Formula, Symmetry, Method, Remark, Energy of formation [eV/atom]
Hg6S3Se2Te, P-4m2, DFT (r2SCAN), -, -0.22
MgYAu2Cd2, P-3m1, PET-OMAD-S (machine-learned potential), -, -0.49
TlBiS2, R-3m, r2SCAN+rVV10+SOC, -, -0.44
TaTiGe2Si2, C2, hybrid DFT (HSE06), doubtful: it includes the strain energy of another functional's geometry, -0.43
CaLaPt2As2, P-3m1, r2SCAN+rVV10, -, -1.30
Li2Na2STe, P4mm, PET-OMat-S (machine-learned potential), -, -0.90
Ag2In2Sb, P-3m1, BEEF-vdW, doubtful: it relaxed to a cell whose proportions differ from the given one's by over 8%, 0.08
Pt2CuAs, Fm-3m, vdW-DF, doubtful: it includes the strain energy of another functional's geometry, 0.06